Calculated properties

r²SCAN predicts that the recoil ejection of HfBr2 from the surface of initially bare monoclinic HfO2(-111), then modified (O replaced by 2 Br: 5.3 per nm²) (kick along the outward normal to the group HfBr2 as a whole, which has 3 Hf-Br and 1 Hf-O bonds to the surface and whose Hf lies 2.07 Å below the highest atom, 1.31 nm² cell at 0 K) has a mean length of its Hf-Br bonds to the surface (before the kick) of 3.00 Å, a length of its Hf-O bond to the surface (before the kick) of 1.90 Å, a mean Hf-Br bond length within the group (before the kick) of 2.50 Å, a total Bader charge of the group (before the kick) of 1.13 e, a Bader charge of the kicked Hf (before the kick) of 2.30 e and a mean Bader charge of the Br bonded to it (before the kick) of -0.62 e.